Q: What does r2SCAN give for N3Y4 [R-3m, rhombohedral] (face: (0 1 8), rich: N)?
A: The E_surf of the energetically preferred (018) termination in the N-rich limit is 1.19 J/m² and the work function of the energetically preferred (018) termination in the nitrogen-rich limit is 2.55 eV.